Calculated properties

| formula | case | functional | remark | ⁶⁷Zn quadrupole coupling C_Q (eQV_zz/h) [MHz] | electric field gradient asymmetry parameter |
|---|---|---|---|---|---|
| InGaZnO4 in the amorphous phase | Zn atom (bonded to 4 O; 2.79 Å from the defect) at interstitial H (charge -1; as a hydroxyl; nearest metals Zn at 2.3 Å, Ga at 2.5 Å, Zn at 2.8 Å, Ga at 2.9 Å and Ga at 3.2 Å) | DFT-r2SCAN | such values missed their lab check; a learned potential made the glass; it may ionize in a larger cell; metals trap two of the electrons, and in HSE06 such forms are almost never as stable as charge +1; includes a lasting rearrangement of the glass | -18.3 | 0.80 |